Task: estimate the r2SCAN+U result for a configurationally random alloy of Mg(V0.875Al0.125)2O4 (I41/a, #88).
Answer: volume 11 Å3/atom

Q: What does r2SCAN on a learned potential's paths give for Cu vacancy diffusion in long-period superstructure ε-Cu3Sn (path: the easiest that leads in all three directions)?
A: The migration energy for three-dimensional diffusion is 1.16 eV.

Q: What does RPA+ on r2SCAN's orbitals give for C diffusing interstitially in Si (elemental silicon) (diamond-cubic, neutral charge state)?
A: The activation energy for 3D migration is 0.67 eV.

Q: What does r2SCAN with HSE06 band edges give for Si on the Al site (SiAl) in lanthanum magnesium aluminum sulfide (La3MgAlS7) (P63, #173) (in the growth that favours it most)?
A: The E_f(q = +1, E_F = E_VBM) is -1.80 eV, the E_f(q = -1, E_F = E_VBM) is 4.50 eV, the E_f(q = -2, E_F = E_VBM) is 7.97 eV and the E_f(q = -3, E_F = E_VBM) is 11.57 eV.

Task: estimate the DFT-HSE06 result for the (0001) surface of W2MoSe6 (P3m1) (ending in Se over W, Se, Se and Mo, from the bulk band edges).
Answer: valence band maximum below the vacuum level 5.2 eV

Task: estimate the DFT-r2SCAN result for the D03 Ta3W (100) surface (top layer 2 Ta, then TaW).
Answer: work function Φ 3.8 eV

Q: What does DFT-r2SCAN give for a dilute In solute in V8N (P42/mnm) (remark: it replaces V)?
A: The solution enthalpy at the solid solubility limit is 0.81 eV and the change in volume on solute incorporation is 6.8 Å³ per solute atom.

Task: estimate the DFT-HSE06 result for a pair made of Ta on the W site and Cl on the Se site (TaW–ClSe) in 2H-tungsten(IV) selenide.
Answer: binding energy of the complex for (Cl_{Se}-Ta_{W})^× from Cl_{Se}^• + Ta_{W}′ (energy released on pairing) 0.70 eV

Q: What does DFT-r2SCAN give for the (001) surface of Ca2PN3 (Cmce) (ending in N over Ca, from the bulk band edges)?
A: The valence band maximum below the vacuum level is 4.3 eV.

Task: estimate the r2SCAN with HSE06 band edges result for O vacancy in MgNb2O6 (Pbcn) (site 8d at 0.08 0.12 0.59, in the growth that favours it most) (remark: further charges may be stable).
Answer: E_f(q = +2, E_F = E_VBM) -5.22 eV, E_f(q = +1, E_F = E_VBM) -1.65 eV and E_f(q = 0, E_F = E_VBM) 2.48 eV

Task: estimate the DFT-HSE06 result for a (011)-oriented surface of lanthanum yttrium oxide (LaY7O12) (I212121, #24) (top layer O, then YO, from the bulk band edges).
Answer: EA 0.2 eV

Q: What does DFT-r2SCAN give for monoclinic copper difluoride (P21/c, #14)?
A: The calculated minimum direct energy gap is 1.56 eV.

Q: What does DD-RSH-CAM give for the Se vacancy (VSe) in SrCaTeSe (R3m, #160) (remark: further charges may be stable)?
A: The double donor level (+2/+1) above E_v is 1.21 eV, the double donor level (+2/+1) below E_c is 1.70 eV, the donor level (+1/0) above E_v is 2.13 eV and the donor level (+1/0) below E_c is 0.78 eV.

Q: What does r2SCAN with HSE06 band edges give for Li vacancy in LiScO2 (I41/amd) (in the growth that favours it most)?
A: The E_f(q = +2, E_F = E_VBM) is 1.47 eV, the E_f(q = 0, E_F = E_VBM) is 2.01 eV and the E_f(q = -1, E_F = E_VBM) is 2.95 eV.

Q: What does r2SCAN with HSE06 band edges give for H in an interstitial position (H_{i}) in cristobalite-type boron orthophosphate (I-4, #82)?
A: The transition level (+1/-1) above E_v is 5.39 eV and the transition level (+1/-1) below E_c is 4.12 eV.

Task: estimate the DFT-r2SCAN result for the (001) surface of Eu8In3 (P-1) (ending in half a plane of Eu over Eu and, on the other side, ending in half a plane of Eu over 3 Eu).
Answer: γ_avg 0.61 J/m^2 and mean surface stress (f_xx + f_yy)/2 (tension positive) 0.5 N/m

Q: What does r2SCAN+U give for a (100)-oriented surface of Fe2O2(TeO3) (P21/c, #14) (top layer O, then Te)?
A: The E_surf is 0.7 J/m^2.

Q: What does r2SCAN+rVV10 give for the (102) surface of CaMnBi2 (P4/nmm) (ending in MnBi over Ca)?
A: The Δz of surface Mn (positive away from the slab center) is -0.30 angstrom and the Δz of surface Bi (positive away from the slab center) is 0.32 angstrom.

Task: estimate the DFT-HSE06 result for a pair made of S on the O site and In on the Hf site (SO–InHf) in monoclinic hafnium(IV) oxide (P21/c, #14) (remark: a level of In_Hf–S_O may be missing).
Answer: binding energy of the complex for (In_{Hf}-S_{O})^••• from In_{Hf}′ + S_{O}^•••• (energy released on pairing) 1.74 eV, binding energy of the complex for (In_{Hf}-S_{O})^• from In_{Hf}′ + S_{O}^•• (energy released on pairing) 1.01 eV and binding energy of the complex for (In_{Hf}-S_{O})′ from In_{Hf}′ + S_{O}^× (energy released on pairing) 0.69 eV

Task: estimate the r2SCAN with HSE06 band edges result for a native S interstitial (S_{i}) in sodium erbium sulfide (NaErS2) (R-3m, #166) (remark: 4f levels left out).
Answer: double donor level (+2/+1) above E_v 0.30 eV, double donor level (+2/+1) below E_c 2.95 eV, donor level (+1/0) above E_v 0.55 eV, donor level (+1/0) below E_c 2.71 eV, transition level (0/-2) above E_v 3.07 eV and transition level (0/-2) below E_c 0.18 eV

Q: What does DFT-HSE06 give for a configurationally random alloy of Mo(Se0.8635Te0.1365)2 (R3m, #160)?
A: The calculated E_gap is 1.4 eV.

Task: estimate the DD-RSH-CAM result for Mo on the Sr site (MoSr) in cubic strontium titanium trioxide (Pm-3m, #221) (remark: The perfect crystal gains by a distortion that a defect or a carrier set off in another calculation, so it is probably unstable at 0 K, and these numbers are for the undistorted form).
Answer: triple donor level (+3/+2) above E_v 2.04 eV and triple donor level (+3/+2) below E_c 2.22 eV

Task: estimate the DFT-HSE06 result for Zn on S's site in MgZnS2 (P-4m2) (remark: further charges may be stable).
Answer: acceptor level (0/-1) above E_v 3.32 eV and acceptor level (0/-1) below E_c 0.49 eV

Q: What does DFT-r2SCAN give for the Y4GeO8 (110) surface (Pnma, #62) (top layer YO, then O, from the bulk band edges)?
A: The EA is 0.5 eV.

Task: estimate the r2SCAN+rVV10 result for the (110) surface of Cs2HfI6 (Fm-3m) (ending in half a plane of I over Cs2HfI2).
Answer: E_surf 0.2 J/m^2

Task: estimate the r2SCAN with HSE06 band edges result for O on N's site in SrNH (Pnma).
Answer: transition level (+1/-1) above E_v 2.06 eV and transition level (+1/-1) below E_c 1.12 eV

Q: What does DFT-r2SCAN give for Si on Al's site next to a vacancy of N in wurtzite AlN (P63mc) (remark: Si_Al–v_N(+4) may not be converged)?
A: The metastable transition level (+4/+3) above E_v is -0.07 eV.

Q: What does DFT-HSE06 give for a (0001)-oriented surface of lithium strontium phosphide (LiSrP) (P63/mmc, #194) (top layer half a plane of Sr, then LiP, from the bulk band edges) (remark: The ionisation energy lies outside the usual range, so it may be wrong)?
A: The valence band maximum below the vacuum level is 1.8 eV.

Q: What does r2SCAN with HSE06 band edges give for rubidium magnesium hydride (Rb4Mg3H10) (Cmce, #64)?
A: The p-type limit of E_F − E_V is 2.02 eV and the depth of the n-type pinning level below E_C is 0.39 eV.

Q: What does r2SCAN+rVV10 with HSE06 band edges give for Cl on O's site in PdSeO3 (P21/m) (site 4f at 0.3 0.54 0.29) (remark: further charges may be stable)?
A: The donor level (+1/0) above E_v is 1.18 eV and the donor level (+1/0) below E_c is 1.66 eV.

Q: What does DFT-r2SCAN give for a neutral Si vacancy in CoSi2 (Cmce) (site 8f at 0 0.16 0.34, Si-rich)?
A: The formation energy before geometry optimization is 2.66 eV and the net moment change is 0.0 μ_B.

Task: estimate the DFT-r2SCAN result for Cl migration by the interstitial mechanism in CdTe (F-43m) (zinc-blende, charge +1).
Answer: migration barrier for 3D diffusion 0.56 eV